First-principles data

According to vdW-DF2, CdSnZn2Te4 (I-4) (+1.5% uniaxial strain along [001], other dimensions held) has a total energy per atom referenced to zero strain of 0.905 meV atom⁻¹ and a uniaxial stress σ (positive in tension) of 0.495 GPa.
At the r2SCAN level, Ga5Al3Sb4As4 (Amm2) (-1.5% uniaxial strain along [100]) shows a total energy per atom referenced to zero strain of 1.918 meV atom⁻¹ and a uniaxial stress σ (positive in tension) of -1.599 GPa.